First-principles data

La$_4$Mn$_3$FeSi$_4$ (lanthanum manganese iron silicide) (Pmm2, orthorhombic) by GGA-PBE -> density of states within about 0.4 eV of the Fermi level 0.850 states/eV per atom, spin polarisation near the Fermi level -37.44 %, largest spin moment on one atom 1.894 μB
Cu$_2$ScAlO$_4$ (copper scandium aluminum oxide) (P$\bar{3}$m1, trigonal) by GGA-PBEsol -> lowest optical phonon at the zone centre (negative if imaginary) 57.06 cm⁻¹, mean electronic relative permittivity 5.899, long-wavelength refractive index (mean over directions) 2.429, birefringence (extraordinary less ordinary index) -0.245
ordered GaP$_{0.25}$As$_{0.75}$ (Amm2, orthorhombic), with the lattice vectors of In$_4$PAs$_3$ by PET-MAD-S 1.6 (machine-learned potential) -> shear modulus (Hill average) 31.51 GPa, Young's modulus (Hill average) 66.31 GPa, Poisson's ratio (Hill average) 0.052, longitudinal speed of sound in a polycrystal 4.082 km/s, transverse speed of sound in a polycrystal 2.805 km/s, elastic Debye temperature 300.4 K
Fe2AsBr (R-3m), on the lattice of Fe2PBr by GGA-PBEsol -> net moment 0.51 μB per atom
TaMoS$_4$ (tantalum molybdenum sulfide) (Cm, monoclinic), +0.75% (100) biaxial strain by PBE+D3(BJ) -> lattice constant a 11.88 Å, lattice constant b 3.258 Å, lattice constant c 5.653 Å, density 6.229 g/cm³, mean distance to the nearest neighbour 2.426 Å, shortest distance from Mo to its first shell of neighbours 2.420 Å
Ba$_2$LaCu$_3$O$_7$ (barium lanthanum copper oxide) (Pmmm, orthorhombic), at p = 5 GPa by PET-OMAD-S (machine-learned potential) -> volume 13.0 Å³ per atom
HfZrNb2O8 (P-4m2), -3% biaxial strain in the (001) plane by GGA-PBE (remark: doubtful) -> density of states within about 0.4 eV of the Fermi level 0.547 states/eV per atom
rock-salt SnSe, +2.4% (110) biaxial strain, out-of-plane dimension fixed by DFT-LDA -> energy relative to the unstrained cell 11.10 meV/atom, mean in-plane stress, positive in tension 3.088 GPa
SrAl$_2$Si$_2$ (strontium aluminum silicide) (P$\bar{3}$m1, trigonal), +2% [0001] uniaxial strain, lateral dimensions fixed by CHGNet 0.3.0 (machine-learned potential) -> energy relative to the unstrained cell 1.564 meV/atom, uniaxial stress, positive in tension 1.031 GPa
NaZnAs (sodium zinc arsenide) (P4/nmm, tetragonal), +0.75% (001) biaxial strain by GGA-PBEsol -> calculated band gap 0.41 eV
Pd$_3$GaBiS$_2$ (palladium gallium bismuth sulfide) (R$\bar{3}$m, rhombohedral) by GGA-PBEsol (remark: doubtful: it includes the strain energy of another functional's geometry) -> energy of formation -0.36 eV per atom
In$_3$GaTe$_2$Se$_2$ (F222, orthorhombic), -1% [001] uniaxial strain by LAK -> calculated band gap 0.43 eV
PdNb$_2$S$_6$ (palladium niobium sulfide), sheet by rev-vdW-DF2 -> work function 5.82 eV
HfGe (hafnium germanide) (F$\bar{4}$3m, cubic) by r²SCAN (remark: without LO-TO splitting) -> top optical phonon 210 cm⁻¹
MnNiH$_4$ (manganese nickel hydride) (Cmmm, orthorhombic) by GGA-PBE -> lowest optical phonon at the zone centre (negative if imaginary) 106.6 cm⁻¹
InAl2As3 (P3m1), on the lattice of InAl2Sb3 by GGA-PBE (remark: doubtful) -> elastic constant C44 22.15 GPa, Poisson's ratio (Hill average) 0.028, longitudinal speed of sound in a polycrystal 3.625 km/s, transverse speed of sound in a polycrystal 2.527 km/s, elastic Debye temperature 256.9 K